Relaxed structures from a DFT study of the reaction O-H* + SiH(NMe2)3 → O-SiH(NMe2)2* + HNMe2 (first ligand exchange) on Ge(100)-(2×1), with one OH and one H on each dimer, and every OH on the same side of the row

They can include metastable forms and reference structures, such as a clean host or a free molecule. Learned potentials proposed many of the starting structures, and made any amorphous part.

A slab (C6Ge56H43N3O4Si), relaxed in r2SCAN+rVV10 with the first 32 atoms held:
113
Lattice="11.3135 0 0 0 11.3135 0 0 0 30" pbc="T T F"
H 3.679 0.85 6.012
H 9.329 0.845 6
H 4.81 1.982 6.005
H 10.466 1.981 6.005
H 0.845 3.673 6
H 6.507 3.678 6.011
H 1.98 4.81 6.005
H 7.639 4.811 6.005
H 3.673 6.502 6
H 9.335 6.507 6.012
H 4.809 7.637 6.005
H 10.467 7.639 6.005
H 0.85 9.335 6.012
H 6.502 9.33 6
H 1.982 10.467 6.005
H 7.637 10.466 6.005
Ge 2.828 0 6.94
Ge 8.485 0 6.94
Ge 0 2.828 6.94
Ge 5.657 2.828 6.94
Ge 2.828 5.657 6.94
Ge 8.485 5.657 6.94
Ge 0 8.485 6.94
Ge 5.657 8.485 6.94
Ge 1.414 1.414 8.354
Ge 7.071 1.414 8.354
Ge 4.243 4.243 8.354
Ge 9.899 4.243 8.354
Ge 1.414 7.071 8.354
Ge 7.071 7.071 8.354
Ge 4.243 9.899 8.354
Ge 9.899 9.899 8.354
Ge 11.289 0.019 9.762
Ge 8.497 2.798 9.761
Ge 2.81 2.852 9.761
Ge 0.026 5.648 9.76
Ge 5.634 5.674 9.762
Ge 2.837 8.459 9.761
Ge 8.466 8.511 9.761
Ge 5.687 11.302 9.759
Ge 4.262 1.431 11.09
Ge 7.056 4.224 11.094
Ge 9.918 7.095 11.095
Ge 1.396 9.886 11.097
Ge 1.418 4.251 11.247
Ge 4.229 7.061 11.247
Ge 9.885 1.402 11.255
Ge 7.083 9.913 11.251
Ge 8.522 5.625 12.405
Ge 2.863 11.286 12.406
Ge 5.642 2.842 12.514
Ge 11.288 8.515 12.523
Ge 11.31 2.827 12.675
Ge 2.821 5.656 12.731
Ge 5.653 8.491 12.666
Ge 8.486 11.311 12.753
Ge 1.505 1.321 13.894
Ge 7.163 6.988 13.882
Ge 9.841 4.311 13.995
Ge 1.334 7.148 14.03
Ge 4.184 9.968 13.989
Ge 6.99 1.487 14.052
Ge 4.282 4.18 14.096
Ge 9.954 9.85 14.141
Ge 6.244 5.173 15.21
Ge 5.12 0.504 15.284
Ge 3.305 2.243 15.261
Ge 7.981 3.365 15.267
Ge 10.793 6.159 15.28
Ge 8.967 7.885 15.256
Ge 2.341 9 15.264
Ge 0.618 10.834 15.268
H 5.446 0.1 16.731
H 8.352 3.084 16.731
H 11.144 5.767 16.724
H 2.753 8.639 16.702
O 6.066 5.951 16.843
O 0.507 0.33 16.861
O 2.713 2.582 16.918
O 8.309 8.154 16.911
H 8.272 10.832 16.966
H 1.986 1.967 17.109
H 7.586 7.523 17.059
H 9.337 0.852 17.46
H 5.705 5.352 17.505
H 0.277 11.049 17.627
C 8.463 0.267 17.751
H 7.594 0.94 17.782
H 0.444 8.514 17.813
H 10.084 8.663 18.385
C 11.13 8.758 18.681
H 7.274 9.401 18.766
H 2.163 10.075 18.757
N 8.674 10.948 19.035
N 0.092 10.116 19.135
H 0.035 8.006 19.453
C 7.536 10.177 19.492
C 1.471 10.307 19.574
H 6.657 10.822 19.633
H 10.651 1.169 19.703
H 1.628 0.035 19.863
Si 10.155 11.088 19.864
H 1.731 9.667 20.427
H 7.765 9.697 20.445
H 11.153 8.988 21.53
N 9.94 10.692 21.513
H 8.668 1.022 21.772
C 10.499 9.549 22.195
C 9.055 0.173 22.338
H 9.714 8.865 22.549
H 8.193 10.902 22.692
H 11.086 9.855 23.071
H 9.576 0.564 23.222

A slab (C6Ge56H43N3O4Si), relaxed in r2SCAN+rVV10 with the first 32 atoms held:
113
Lattice="11.3135 0 0 0 11.3135 0 0 0 30" pbc="T T F"
H 3.679 0.85 6.012
H 9.329 0.845 6
H 4.81 1.982 6.005
H 10.466 1.981 6.005
H 0.845 3.673 6
H 6.507 3.678 6.011
H 1.98 4.81 6.005
H 7.639 4.811 6.005
H 3.673 6.502 6
H 9.335 6.507 6.012
H 4.809 7.637 6.005
H 10.467 7.639 6.005
H 0.85 9.335 6.012
H 6.502 9.33 6
H 1.982 10.467 6.005
H 7.637 10.466 6.005
Ge 2.828 0 6.94
Ge 8.485 0 6.94
Ge 0 2.828 6.94
Ge 5.657 2.828 6.94
Ge 2.828 5.657 6.94
Ge 8.485 5.657 6.94
Ge 0 8.485 6.94
Ge 5.657 8.485 6.94
Ge 1.414 1.414 8.354
Ge 7.071 1.414 8.354
Ge 4.243 4.243 8.354
Ge 9.899 4.243 8.354
Ge 1.414 7.071 8.354
Ge 7.071 7.071 8.354
Ge 4.243 9.899 8.354
Ge 9.899 9.899 8.354
Ge 11.291 0.018 9.762
Ge 8.499 2.797 9.758
Ge 2.808 2.853 9.761
Ge 0.026 5.65 9.76
Ge 5.633 5.677 9.761
Ge 2.836 8.458 9.76
Ge 8.466 8.508 9.762
Ge 5.689 11.299 9.757
Ge 4.261 1.427 11.083
Ge 7.059 4.226 11.086
Ge 9.918 7.095 11.1
Ge 1.397 9.885 11.099
Ge 1.418 4.256 11.248
Ge 4.228 7.064 11.248
Ge 9.889 1.402 11.252
Ge 7.078 9.907 11.252
Ge 8.527 5.616 12.406
Ge 2.875 11.275 12.406
Ge 5.639 2.845 12.496
Ge 11.29 8.517 12.53
Ge 0.001 2.828 12.672
Ge 2.817 5.666 12.736
Ge 5.646 8.488 12.677
Ge 8.486 11.308 12.74
Ge 1.517 1.321 13.874
Ge 7.163 6.977 13.877
Ge 6.987 1.486 14.019
Ge 9.847 4.305 14.003
Ge 1.332 7.159 14.047
Ge 4.177 9.961 14.015
Ge 4.286 4.179 14.083
Ge 9.945 9.851 14.143
Ge 3.315 2.243 15.246
Ge 6.247 5.158 15.206
Ge 5.136 0.51 15.278
Ge 7.982 3.341 15.256
Ge 10.788 6.163 15.287
Ge 8.951 7.881 15.262
Ge 2.313 9.02 15.299
Ge 0.597 10.871 15.271
H 5.498 0.137 16.726
H 8.348 3.002 16.711
H 11.134 5.778 16.735
H 2.707 8.66 16.741
O 0.503 0.446 16.821
O 6.049 5.935 16.836
O 2.718 2.585 16.9
O 8.278 8.125 16.912
H 7.546 7.501 17.043
H 8.951 10.808 16.955
H 1.976 1.98 17.074
H 11.211 0.101 17.535
H 5.607 5.366 17.474
H 10.761 9.142 17.68
C 8.834 11.07 18.013
H 8.569 0.815 18.073
H 0.046 3.092 18.06
H 8.002 10.469 18.397
C 10.525 9.447 18.709
N 10.08 10.837 18.738
H 8.918 3.38 18.819
C 0.234 2.871 19.12
H 9.762 8.75 19.07
H 1.123 2.24 19.178
H 0.116 9.338 19.311
H 0.461 3.818 19.625
N 10.419 2.212 19.747
C 9.239 3.048 19.816
Si 10.444 0.545 20.105
H 8.416 2.502 20.277
H 0.541 0.195 20.425
H 9.433 3.95 20.412
H 8.512 9.823 20.556
N 9.303 0.28 21.354
C 8.489 10.403 21.476
H 7.444 10.667 21.681
H 8.831 9.755 22.296
H 9.929 1.968 22.43
C 9.3 1.086 22.559
H 8.284 1.426 22.799
H 9.674 0.523 23.425

A slab (C6Ge56H43N3O4Si), relaxed in r2SCAN+rVV10 with the first 32 atoms held:
113
Lattice="11.3135 0 0 0 11.3135 0 0 0 30" pbc="T T F"
H 3.679 0.85 6.012
H 9.329 0.845 6
H 4.81 1.982 6.005
H 10.466 1.981 6.005
H 0.845 3.673 6
H 6.507 3.678 6.011
H 1.98 4.81 6.005
H 7.639 4.811 6.005
H 3.673 6.502 6
H 9.335 6.507 6.012
H 4.809 7.637 6.005
H 10.467 7.639 6.005
H 0.85 9.335 6.012
H 6.502 9.33 6
H 1.982 10.467 6.005
H 7.637 10.466 6.005
Ge 2.828 0 6.94
Ge 8.485 0 6.94
Ge 0 2.828 6.94
Ge 5.657 2.828 6.94
Ge 2.828 5.657 6.94
Ge 8.485 5.657 6.94
Ge 0 8.485 6.94
Ge 5.657 8.485 6.94
Ge 1.414 1.414 8.354
Ge 7.071 1.414 8.354
Ge 4.243 4.243 8.354
Ge 9.899 4.243 8.354
Ge 1.414 7.071 8.354
Ge 7.071 7.071 8.354
Ge 4.243 9.899 8.354
Ge 9.899 9.899 8.354
Ge 11.295 0.022 9.764
Ge 2.805 2.847 9.76
Ge 8.522 2.804 9.754
Ge 0.015 5.63 9.759
Ge 5.636 5.681 9.759
Ge 2.843 8.482 9.765
Ge 8.463 8.504 9.761
Ge 5.671 11.286 9.759
Ge 4.228 1.398 11.09
Ge 7.093 4.246 11.067
Ge 9.891 7.061 11.091
Ge 1.414 9.919 11.118
Ge 1.403 4.232 11.249
Ge 4.24 7.085 11.24
Ge 7.068 9.896 11.25
Ge 9.912 1.416 11.26
Ge 5.704 2.793 12.394
Ge 0.004 8.463 12.449
Ge 2.809 0.034 12.519
Ge 8.479 5.652 12.475
Ge 0.009 2.823 12.743
Ge 2.822 5.661 12.67
Ge 5.648 8.49 12.714
Ge 8.49 11.308 12.695
Ge 4.352 4.16 13.863
Ge 7.012 1.481 13.997
Ge 9.823 4.316 14.027
Ge 7.126 6.997 14.026
Ge 1.346 7.131 14.007
Ge 9.973 9.813 13.976
Ge 4.17 9.985 14.028
Ge 1.479 1.368 14.135
Ge 3.454 2.383 15.246
Ge 6.15 5.09 15.223
Ge 5.161 0.527 15.275
Ge 7.958 3.341 15.271
Ge 10.793 6.184 15.275
Ge 9.013 7.961 15.257
Ge 2.325 8.979 15.277
Ge 0.502 10.715 15.288
H 5.566 0.154 16.711
H 8.307 2.962 16.722
H 11.163 5.839 16.73
H 2.71 8.569 16.708
O 3.392 3.282 16.811
O 5.557 5.472 16.876
O 8.56 8.435 16.932
O 11.042 10.981 16.873
H 4.827 4.861 17.071
H 0.318 1.922 17.197
H 7.831 7.885 17.241
H 0.618 3.659 17.434
H 2.821 2.889 17.51
H 2.706 0.424 17.555
H 0.32 10.958 17.654
C 0.459 2.703 17.945
H 4.835 1.726 18.524
H 10.839 2.78 18.518
N 1.597 2.396 18.809
Si 2.265 0.805 18.931
H 2.307 9.365 18.86
H 0.591 8.955 19.017
H 1.963 4.38 19.4
C 1.404 9.556 19.442
N 1.068 10.973 19.398
C 4.876 1.4 19.564
H 5.711 0.696 19.667
C 1.789 3.396 19.85
H 10.318 10.791 19.756
N 3.623 0.782 19.956
H 11.009 1.065 20.127
H 5.101 2.282 20.18
C 11.194 11.306 20.167
H 2.652 3.139 20.463
H 0.908 3.477 20.501
H 1.582 9.214 20.47
H 11.299 11.013 21.22
C 3.587 0.348 21.334
H 4.37 10.918 21.532
H 2.623 11.207 21.564
H 3.743 1.184 22.031

A slab (C6Ge56H43N3O4Si), relaxed in r2SCAN+rVV10 with the first 32 atoms held:
113
Lattice="11.3135 0 0 0 11.3135 0 0 0 30" pbc="T T F"
H 3.678 0.85 6.012
H 9.329 0.845 6
H 4.81 1.982 6.005
H 10.466 1.981 6.005
H 0.845 3.673 6
H 6.507 3.678 6.011
H 1.98 4.81 6.005
H 7.639 4.81 6.005
H 3.673 6.502 6
H 9.335 6.507 6.012
H 4.809 7.638 6.005
H 10.467 7.639 6.005
H 0.85 9.335 6.012
H 6.502 9.33 6
H 1.982 10.467 6.005
H 7.637 10.466 6.005
Ge 2.828 0 6.94
Ge 8.485 0 6.94
Ge 0 2.828 6.94
Ge 5.657 2.828 6.94
Ge 2.828 5.657 6.94
Ge 8.485 5.657 6.94
Ge 0 8.485 6.94
Ge 5.657 8.485 6.94
Ge 1.414 1.414 8.354
Ge 7.071 1.414 8.354
Ge 4.243 4.243 8.354
Ge 9.899 4.243 8.354
Ge 1.414 7.071 8.354
Ge 7.071 7.071 8.354
Ge 4.243 9.899 8.354
Ge 9.899 9.899 8.354
Ge 11.291 0.018 9.761
Ge 8.498 2.798 9.76
Ge 2.809 2.852 9.759
Ge 0.025 5.649 9.761
Ge 5.634 5.676 9.76
Ge 2.838 8.457 9.76
Ge 8.465 8.509 9.761
Ge 5.689 11.299 9.758
Ge 4.262 1.429 11.083
Ge 7.058 4.228 11.089
Ge 9.914 7.094 11.097
Ge 1.398 9.885 11.095
Ge 1.419 4.253 11.246
Ge 4.232 7.063 11.248
Ge 9.888 1.4 11.251
Ge 7.082 9.908 11.253
Ge 8.524 5.619 12.41
Ge 2.875 11.277 12.402
Ge 5.637 2.848 12.5
Ge 11.283 8.521 12.52
Ge -0.001 2.825 12.67
Ge 2.821 5.662 12.729
Ge 5.654 8.487 12.675
Ge 8.489 11.308 12.746
Ge 1.516 1.319 13.874
Ge 7.169 6.982 13.892
Ge 6.987 1.49 14.023
Ge 9.846 4.303 14
Ge 1.329 7.157 14.021
Ge 4.183 9.961 14.004
Ge 4.285 4.182 14.092
Ge 9.957 9.854 14.148
Ge 6.248 5.162 15.216
Ge 5.133 0.509 15.276
Ge 3.308 2.242 15.252
Ge 7.985 3.343 15.266
Ge 10.804 6.153 15.278
Ge 8.975 7.882 15.264
Ge 2.325 9.003 15.272
Ge 0.616 10.863 15.275
H 5.5 0.13 16.721
H 8.35 3.005 16.722
H 11.172 5.749 16.714
H 2.722 8.585 16.692
O 0.499 0.455 16.819
O 6.043 5.936 16.85
O 2.693 2.561 16.906
O 8.317 8.151 16.919
H 1.931 1.971 17.046
H 7.565 7.554 17.058
H 5.645 5.34 17.493
H 11.276 8.49 17.6
H 0.251 11.243 17.633
H 9.346 9.937 17.957
H 3.619 10.074 18.166
H 9.348 0.309 18.514
H 9.813 6.893 18.584
H 2.245 11.092 18.593
H 3.639 7.746 18.712
C 9.598 10.593 18.79
C 2.871 10.274 18.945
Si 0.408 8.9 18.964
N 11.024 10.497 19.118
N 2.089 9.085 19.232
C 2.937 7.945 19.534
C 10.103 6.74 19.623
H 8.969 10.304 19.643
H 10.437 5.7 19.744
H 2.335 7.051 19.693
H 3.416 10.612 19.837
H 11.183 1.069 20.04
N 11.148 7.671 20
H 9.206 6.877 20.242
C 0.031 0.012 20.277
H 3.532 8.129 20.438
H 1.07 11.195 20.573
H 10.708 11.075 21.137
C 0.205 7.588 21.397
H 0.589 6.59 21.647
H 0.984 8.316 21.63
H 10.659 7.783 22.053

A slab (Ge56H24O4), relaxed in r2SCAN+rVV10 with the first 32 atoms held:
84
Lattice="11.3135 0 0 0 11.3135 0 0 0 30" pbc="T T F"
H 3.678 0.85 6.012
H 9.329 0.845 6
H 4.81 1.982 6.005
H 10.466 1.981 6.005
H 0.845 3.673 6
H 6.507 3.678 6.011
H 1.98 4.81 6.005
H 7.639 4.81 6.005
H 3.673 6.502 6
H 9.335 6.507 6.012
H 4.809 7.638 6.005
H 10.467 7.639 6.005
H 0.85 9.335 6.012
H 6.502 9.33 6
H 1.982 10.467 6.005
H 7.637 10.466 6.005
Ge 2.828 0 6.94
Ge 8.485 0 6.94
Ge 0 2.828 6.94
Ge 5.657 2.828 6.94
Ge 2.828 5.657 6.94
Ge 8.485 5.657 6.94
Ge 0 8.485 6.94
Ge 5.657 8.485 6.94
Ge 1.414 1.414 8.354
Ge 7.071 1.414 8.354
Ge 4.243 4.243 8.354
Ge 9.899 4.243 8.354
Ge 1.414 7.071 8.354
Ge 7.071 7.071 8.354
Ge 4.243 9.899 8.354
Ge 9.899 9.899 8.354
Ge 11.293 0.022 9.76
Ge 2.807 2.849 9.76
Ge 8.509 2.812 9.759
Ge 0.016 5.633 9.759
Ge 5.637 5.679 9.76
Ge 2.852 8.469 9.759
Ge 8.463 8.506 9.76
Ge 5.673 11.29 9.759
Ge 4.238 1.411 11.091
Ge 7.08 4.251 11.09
Ge 9.895 7.068 11.091
Ge 1.423 9.908 11.09
Ge 9.901 1.417 11.249
Ge 1.407 4.237 11.248
Ge 4.245 7.074 11.248
Ge 7.064 9.894 11.249
Ge 5.68 2.812 12.437
Ge 0.023 8.469 12.438
Ge 2.826 0.008 12.479
Ge 8.482 5.664 12.479
Ge 8.481 0 12.69
Ge 11.31 2.828 12.718
Ge 2.825 5.656 12.69
Ge 5.653 8.485 12.717
Ge 1.477 1.349 14.044
Ge 7.006 1.481 14.01
Ge 4.327 4.164 13.951
Ge 9.822 4.315 14.018
Ge 7.134 7.005 14.044
Ge 1.349 7.138 14.009
Ge 9.983 9.821 13.952
Ge 4.165 9.972 14.018
Ge 3.4 2.315 15.235
Ge 6.176 5.101 15.25
Ge 9.056 7.971 15.235
Ge 0.52 10.757 15.25
Ge 5.15 0.51 15.272
Ge 7.968 3.337 15.277
Ge 10.807 6.167 15.272
Ge 2.312 8.993 15.276
H 5.518 0.151 16.721
H 8.329 2.97 16.724
H 11.176 5.808 16.72
H 2.674 8.624 16.723
O 3.115 3.008 16.877
O 5.698 5.585 16.912
O 8.77 8.661 16.878
O 0.043 11.244 16.912
H 5.014 4.991 17.246
H 10.676 10.648 17.25
H 2.621 2.408 17.448
H 8.279 8.06 17.449

A slab (C4Ge56H36N2O4Si), relaxed in r2SCAN+rVV10 with the first 32 atoms held:
103
Lattice="11.3135 0 0 0 11.3135 0 0 0 30" pbc="T T F"
H 3.679 0.85 6.012
H 9.329 0.845 6
H 4.81 1.982 6.005
H 10.466 1.981 6.005
H 0.845 3.673 6
H 6.507 3.678 6.012
H 1.98 4.81 6.005
H 7.639 4.811 6.005
H 3.673 6.502 6
H 9.335 6.507 6.012
H 4.809 7.637 6.005
H 10.467 7.639 6.005
H 0.85 9.335 6.012
H 6.502 9.33 6
H 1.982 10.467 6.005
H 7.637 10.466 6.005
Ge 2.828 0 6.94
Ge 8.485 0 6.94
Ge 0 2.828 6.94
Ge 5.657 2.828 6.94
Ge 2.828 5.657 6.94
Ge 8.485 5.657 6.94
Ge 0 8.485 6.94
Ge 5.657 8.485 6.94
Ge 1.414 1.414 8.354
Ge 7.071 1.414 8.354
Ge 4.243 4.243 8.354
Ge 9.899 4.243 8.354
Ge 1.414 7.071 8.354
Ge 7.071 7.071 8.354
Ge 4.243 9.899 8.354
Ge 9.899 9.899 8.354
Ge 11.291 0.02 9.764
Ge 2.808 2.848 9.76
Ge 8.509 2.801 9.758
Ge 0.022 5.637 9.758
Ge 5.635 5.677 9.76
Ge 2.84 8.47 9.762
Ge 8.465 8.509 9.76
Ge 5.68 11.295 9.758
Ge 4.248 1.417 11.09
Ge 7.075 4.236 11.081
Ge 9.907 7.077 11.088
Ge 1.407 9.903 11.107
Ge 1.405 4.235 11.247
Ge 4.236 7.073 11.242
Ge 7.078 9.909 11.249
Ge 9.897 1.408 11.258
Ge 8.507 5.638 12.435
Ge 2.84 0.003 12.461
Ge 5.671 2.824 12.459
Ge 11.304 8.486 12.483
Ge 8.487 0.001 12.732
Ge 11.309 2.821 12.713
Ge 2.819 5.653 12.69
Ge 5.656 8.494 12.682
Ge 7.15 6.997 13.941
Ge 1.491 1.341 14.011
Ge 6.996 1.494 14.035
Ge 4.306 4.171 13.982
Ge 9.823 4.309 14.017
Ge 1.339 7.126 14.01
Ge 4.187 9.975 14.004
Ge 9.961 9.822 14.061
Ge 6.187 5.153 15.202
Ge 0.603 10.727 15.244
Ge 5.13 0.521 15.284
Ge 3.366 2.317 15.261
Ge 7.948 3.377 15.278
Ge 10.796 6.161 15.278
Ge 8.992 7.914 15.261
Ge 2.357 8.958 15.26
H 10.675 2.093 16.419
H 5.484 0.133 16.729
H 8.513 0.494 16.708
H 8.289 3.081 16.746
H 11.164 5.794 16.725
H 2.704 8.62 16.718
O 3.022 2.938 16.898
O 5.835 5.793 16.855
O 8.447 8.316 16.927
O 0.283 11.117 16.968
H 7.734 7.718 17.188
H 2.239 2.504 17.316
H 5.218 5.22 17.324
Si 10.994 1.199 17.568
C 8.42 0.375 17.793
H 8.321 10.615 17.993
H 7.495 0.88 18.098
H 11.304 3.833 18.372
N 9.569 0.958 18.465
N 0.926 1.956 18.499
H 1.965 0.179 18.899
C 0.667 3.289 19.035
H 1.601 3.856 19.103
C 1.819 1.165 19.341
H 2.794 1.658 19.416
C 9.513 0.826 19.905
H 0.213 3.254 20.033
H 9.455 11.088 20.22
H 8.631 1.341 20.304
H 1.425 1.038 20.357
H 10.396 1.269 20.365

A slab (C4Ge56H36N2O4Si), relaxed in r2SCAN+rVV10 with the first 32 atoms held:
103
Lattice="11.3135 0 0 0 11.3135 0 0 0 30" pbc="T T F"
H 3.679 0.85 6.012
H 9.329 0.845 6
H 4.81 1.982 6.005
H 10.466 1.981 6.005
H 0.845 3.673 6
H 6.507 3.678 6.012
H 1.98 4.81 6.005
H 7.639 4.811 6.005
H 3.673 6.502 6
H 9.335 6.507 6.012
H 4.809 7.637 6.005
H 10.467 7.639 6.005
H 0.85 9.335 6.012
H 6.502 9.33 6
H 1.982 10.467 6.005
H 7.637 10.466 6.005
Ge 2.828 0 6.94
Ge 8.485 0 6.94
Ge 0 2.828 6.94
Ge 5.657 2.828 6.94
Ge 2.828 5.657 6.94
Ge 8.485 5.657 6.94
Ge 0 8.485 6.94
Ge 5.657 8.485 6.94
Ge 1.414 1.414 8.354
Ge 7.071 1.414 8.354
Ge 4.243 4.243 8.354
Ge 9.899 4.243 8.354
Ge 1.414 7.071 8.354
Ge 7.071 7.071 8.354
Ge 4.243 9.899 8.354
Ge 9.899 9.899 8.354
Ge 11.291 0.02 9.764
Ge 2.808 2.849 9.76
Ge 8.509 2.801 9.758
Ge 0.021 5.638 9.758
Ge 5.635 5.677 9.76
Ge 2.84 8.47 9.762
Ge 8.465 8.508 9.761
Ge 5.68 11.295 9.758
Ge 4.248 1.416 11.089
Ge 7.075 4.237 11.082
Ge 9.906 7.078 11.09
Ge 1.407 9.903 11.107
Ge 1.405 4.236 11.246
Ge 4.235 7.073 11.241
Ge 7.078 9.909 11.25
Ge 9.898 1.409 11.258
Ge 8.505 5.639 12.438
Ge 2.84 0.003 12.46
Ge 5.672 2.822 12.458
Ge 11.304 8.488 12.484
Ge 8.487 0.001 12.73
Ge 11.31 2.822 12.713
Ge 2.819 5.654 12.691
Ge 5.655 8.493 12.682
Ge 7.148 6.998 13.944
Ge 1.492 1.341 14.01
Ge 6.997 1.493 14.034
Ge 4.306 4.169 13.979
Ge 9.823 4.309 14.018
Ge 1.339 7.127 14.01
Ge 4.186 9.974 14.003
Ge 9.963 9.825 14.062
Ge 6.183 5.151 15.201
Ge 0.604 10.73 15.247
Ge 5.13 0.521 15.282
Ge 3.367 2.317 15.262
Ge 7.948 3.375 15.279
Ge 10.796 6.163 15.278
Ge 8.992 7.916 15.26
Ge 2.356 8.959 15.262
H 10.675 2.098 16.384
H 5.482 0.133 16.727
H 8.526 0.462 16.669
H 8.288 3.078 16.747
H 11.164 5.801 16.726
H 2.707 8.62 16.719
O 3.031 2.933 16.903
O 5.816 5.786 16.852
O 8.447 8.312 16.929
O 0.278 11.13 16.969
H 7.724 7.722 17.179
H 2.235 2.515 17.313
H 5.209 5.202 17.322
Si 10.982 1.218 17.549
C 8.418 0.365 17.755
H 7.484 0.867 18.035
H 8.327 10.609 17.977
H 11.265 3.864 18.305
N 9.55 0.973 18.433
N 0.897 1.997 18.484
H 1.952 0.241 18.929
C 0.622 3.34 18.988
H 1.551 3.915 19.057
C 1.774 1.227 19.359
H 2.736 1.739 19.461
C 9.464 0.895 19.875
H 0.154 3.323 19.981
H 8.585 1.44 20.239
H 9.381 11.171 20.224
H 10.347 1.337 20.335
H 1.351 1.099 20.364

A slab (C4Ge56H36N2O4Si), relaxed in r2SCAN+rVV10 with the first 32 atoms held:
103
Lattice="11.3135 0 0 0 11.3135 0 0 0 30" pbc="T T F"
H 3.679 0.85 6.012
H 9.329 0.845 6
H 4.81 1.982 6.005
H 10.466 1.981 6.005
H 0.845 3.673 6
H 6.507 3.678 6.011
H 1.98 4.81 6.005
H 7.639 4.811 6.005
H 3.673 6.502 6
H 9.335 6.507 6.012
H 4.809 7.637 6.005
H 10.467 7.639 6.005
H 0.85 9.335 6.012
H 6.502 9.33 6
H 1.982 10.467 6.005
H 7.637 10.466 6.005
Ge 2.828 0 6.94
Ge 8.485 0 6.94
Ge 0 2.828 6.94
Ge 5.657 2.828 6.94
Ge 2.828 5.657 6.94
Ge 8.485 5.657 6.94
Ge 0 8.485 6.94
Ge 5.657 8.485 6.94
Ge 1.414 1.414 8.354
Ge 7.071 1.414 8.354
Ge 4.243 4.243 8.354
Ge 9.899 4.243 8.354
Ge 1.414 7.071 8.354
Ge 7.071 7.071 8.354
Ge 4.243 9.899 8.354
Ge 9.899 9.899 8.354
Ge 11.293 0.022 9.762
Ge 2.807 2.848 9.76
Ge 8.509 2.806 9.759
Ge 0.02 5.636 9.758
Ge 5.636 5.678 9.761
Ge 2.844 8.471 9.763
Ge 8.463 8.506 9.76
Ge 5.677 11.293 9.759
Ge 4.244 1.413 11.09
Ge 7.076 4.241 11.087
Ge 9.899 7.07 11.089
Ge 1.412 9.907 11.104
Ge 1.409 4.24 11.246
Ge 4.24 7.074 11.245
Ge 7.071 9.901 11.249
Ge 9.901 1.413 11.254
Ge 2.837 0.005 12.472
Ge 5.67 2.819 12.45
Ge 8.498 5.644 12.457
Ge 11.308 8.481 12.462
Ge 8.483 0.001 12.71
Ge 0.001 2.828 12.713
Ge 2.823 5.656 12.694
Ge 5.654 8.488 12.7
Ge 1.497 1.357 14.024
Ge 6.997 1.483 14.016
Ge 4.316 4.167 13.977
Ge 9.83 4.312 14.025
Ge 7.147 6.999 13.984
Ge 1.34 7.138 14.003
Ge 9.959 9.821 14.016
Ge 4.18 9.974 14.018
Ge 6.189 5.128 15.225
Ge 0.553 10.754 15.223
Ge 5.144 0.516 15.284
Ge 3.391 2.316 15.269
Ge 7.959 3.346 15.272
Ge 10.799 6.179 15.274
Ge 9.01 7.94 15.264
Ge 2.33 8.979 15.266
H 5.514 0.154 16.732
H 8.301 2.99 16.728
H 11.166 5.843 16.728
H 2.677 8.601 16.714
H 10.894 2.343 16.896
O 3.086 2.937 16.914
O 5.789 5.701 16.887
O 8.55 8.396 16.941
O 0.033 11.183 16.88
H 5.163 5.102 17.311
H 7.834 7.83 17.254
H 2.391 2.417 17.387
H 0.471 3.735 17.541
C 11.297 2.791 17.805
Si 0.808 0.167 18.283
H 2.17 10.891 18.267
N 0.951 1.89 18.42
H 10.456 3.022 18.474
H 10.588 8.827 19.309
H 1.987 3.386 19.474
H 1.035 8.985 19.48
N 11.309 10.803 19.62
H 9.187 10.917 19.574
C 1.5 2.424 19.663
C 0.075 9.367 19.835
H 10.03 1.131 19.89
C 10.052 0.056 20.078
H 2.247 1.739 20.068
H 0.724 2.573 20.425
H 11.311 9.137 20.903
H 9.935 11.213 21.156
